Task: estimate the HSE06 ΔSCF on r2SCAN+rVV10 geometries result for a W atom (in C10H24N3W; bonded to 3 N, and to N of the surface) of the adsorbed product of the step N-H* + W(NtBu)2(NMe2)2 → N-W(NtBu)2(NMe2)* + HNMe2 on β-Si3N4(0001) slab terminated by 6.0 NH2 and 6.0 NH per square nanometer of surface (θ = 0.67 nm⁻²) (remark: not checked against measurements; the product may have lower forms; less sure for a transition metal in a compound).
Answer: core-level W 4f7/2 binding-energy shift (relative to W bonded to 4 N in gaseous W(NtBu)2(NMe2)2) -0.82 eV

Q: What does harmonic transition-state theory on r2SCAN+rVV10//rev-vdW-DF2 give for the reaction Ru(EtCp)(dmpd)* → Ru(CH3C(CH)CHC(CH2)CH3)(EtCp)* + H* on Ru(0001) precovered with 3.8 NH per nm² (1.59 nm² cell, dmpd: 2,4-dimethylpentadienyl) (remark: the same calculation in rev-vdW-DF2 missed its lab check on clean surfaces' barriers; may be too fast, as any rise to the separated fragments isn't counted)?
A: The log10 of the forward rate coefficient in s⁻¹ at 200 °C is 8.7, the log10 of the forward rate coefficient in s⁻¹ at 300 °C is 9.4 and the log10 of the forward rate coefficient in s⁻¹ at 400 °C is 9.9.

Task: estimate the B3LYP-D4/C-PCM with no outer waters result for [ZrF5(H2O)]⁻ dissolved in water (geometry: octahedral, multiplicity: 1).
Answer: r(O–H) for the most positive H 0.971 Å, zero-point vibrational energy 85.5 kJ mol⁻¹ and CN_Zr 6

Q: What does r²SCAN give for Ti at the Σ5 (310)[001] symmetric tilt grain boundary in fcc Ir (one solute atom per 0.94 nm²) (remark: not checked against measurements)?
A: The FS segregation energy with the solute in its most stable site on either fracture surface, substitutional site in bulk Ir as zero (negative = bound) is -0.30 eV.

Q: What does DD-r2SCAN give for Co on Ge's site in rutile GeO2 (P42/mnm) (in its lowest form at each charge) (remark: the supercell may bias an open shell's anisotropy; not checked against measurements)?
A: The strain derivative of the formation energy in charge state 0 under tensile biaxial strain in the (001) plane is 58 meV/% and the formation energy change per unit tensile strain under [100] uniaxial stress, defect charge 0 is 15 meV/%.

Task: estimate the r²SCAN result for a Zn atom (bonded to 4 O; 3.43 Å from the defect) at an O vacancy holding two H (charge 0; as two H on metals; the missing O was bonded to 3 In and 1 Zn; nearest metals Zn at 1.9 Å, In at 2.2 Å, In at 2.2 Å, In at 2.3 Å and Ga at 3.1 Å) in a-InGaZnO4 obtained at a quenching rate of 3 K ps⁻¹ (remark: not checked against measurements; a learned potential made the glass; with the core hole its sign may differ).
Answer: initial-state contribution to the Zn 1s binding energy shift from the average over Zn atoms in the defect-free film 0.22 eV and initial-state ΔBE(Zn 1s) vs. the same atom without the defect -0.06 eV

Task: estimate the transition-state theory on optB88-vdW//r2SCAN+rVV10 result for the reaction O-H* + HfCl4 → O-HfCl3* + HCl at a full inhibitor layer of trimethoxy(phenyl)silane (bound by SiPh(OMe)3 + H* → SiC8H11O2* + CH4O; 2.5 per nm²) on a-HfO2 with an OH site density of 6.7 sites/nm² (lateral cell area 1.19 nm², under 10 Pa of gas) (remark: not checked against measurements; an unconfirmed saddle; one patch of a glass that a learned potential made; other bonds change too; with estimated vibrations).
Answer: Arrhenius activation energy at 250 °C, relative to the adsorbed state 1.33 eV, log10[k(250 °C)/s⁻¹] for the adsorbed precursor state reacting 0.3, log10 of the reverse rate constant in s⁻¹ at 250 °C 8.8 and log10 of the reaction probability at 250 °C -9.4

Q: What does PBE0-D3(BJ)//ωB97X-D3(BJ) give for the gas-phase dissociative ionization e⁻ + AsOBr → AsO⁺ + Br + 2 e⁻ (remark: not checked against measurements)?
A: The thermodynamic threshold (T = 0 K) is 11.43 eV.

Task: estimate the r2SCAN+rVV10 result for an adatom of Al on free-standing monolayer 1T-HfS2 (remark: depends on the cell's size; not checked against measurements).
Answer: binding energy of the free neutral atom to the sheet (positive if bound) 2.38 eV

Q: What does LDA give for Sc-doped zinc-blende GaN (16.7% of cations replaced) (relaxed lattice parameters and positions (zero stress), one Ga40Sc8N48 SQS, no configurational averaging) (remark: not checked against measurements)?
A: The relative energy with respect to the wurtzite phase is 24.3 meV per formula unit.

Q: What does r2SCAN on r2SCAN+rVV10 geometries give for the reaction Si-CH3 + H2O → Si-OH + CH4 of one molecule with one Si-CH3 bond in Si22C22O33H66 supercell representing low-k OSG (SiCOH) with one terminal methyl per Si (a single 1.83 Å bond, picked for its low product energy, between the attacked Si (bound to 3 O, 1 C) and the leaving C (bound to 3 H, 1 Si, angles to the bond 108°, 111°, 113°)) (remark: the same calculation in r2SCAN+rVV10 missed its lab check on reaction energies; the glass is a bond-switching model)?
A: The reaction energy ΔE (from the isolated molecule and bare glass, byproduct released as gas, negative if favorable) is -1.49 eV.

Task: estimate the RPBE//r2SCAN+rVV10 result for the reaction Bi (second layer) + Si (top layer) → Bi (top layer) + Si (second layer) (direct exchange between the top two layers; the two bonded atoms swap places directly, with no adatom or vacancy to help) on clean Si(001)-2×1, strained by −1.5% in its plane (2.29 nm² cell) (remark: not checked against measurements).
Answer: activation energy from an intermediate 0.42 eV and activation energy for the back reaction 1.73 eV

Task: estimate the r²SCAN result for the 12 O atoms (those within 4 Å of the defect) at interstitial H (charge -1; as H on metal; nearest metals Zn at 1.7 Å, In at 1.9 Å, Zn at 2.5 Å, In at 2.9 Å and Zn at 3.2 Å) in amorphous In-Ga-Zn oxide (In:Ga:Zn = 1:1:4) (remark: not checked against measurements; a learned potential made the glass; usually not the lowest form at this charge; without the cell's charged background, about 0.2 eV higher per unit of positive charge).
Answer: site-averaged initial-state O 1s CLBE shift relative to the same sites without the defect 0.00 eV

Q: What does ωB97M-V//ωB97X-D3(BJ) give for the gas-phase dissociative ionization e⁻ + MoCp2Cl2 → MoCp2Cl⁺ + Cl + 2 e⁻ (remark: not checked against measurements; a ground state's spin is unsure)?
A: The thermodynamic threshold (T = 0 K) is 9.11 eV.

Q: What does PW6B95-D3(BJ)//ωB97X-D3(BJ) give for the gas-phase reaction MoH2Cp2 + Si(O)(OSiH3)2 → MoH(OSiH(OSiH3)2)Cp2 (second reactant: a molecular model of a silanone, which is an Si=O; surface modeled: silica) (remark: not checked against measurements)?
A: The enthalpy of reaction at 298 K is -207.9 kJ mol⁻¹.

Q: What does r2SCAN ΔSCF on HSE06 geometries give for an O atom (bonded to 1 H at 0.98 Å, 1 Si at 1.68 Å and 1 Ga at 1.92 Å; bonded to the added H; 2.9 Å into the amorphous SiO2 from the interface at the N face (000-1) of GaN) at interstitial H (charge +1; 3.6 Å into the amorphous SiO2 from the interface at the N face (000-1) of GaN) in a stack of SiO2 on the polar planes of GaN (remark: atoms' shifts narrowly missed their lab check; one small model of the interface)?
A: The oxygen 1s binding energy minus its average over the interior of the amorphous SiO2 lacking the defect is 1.90 eV.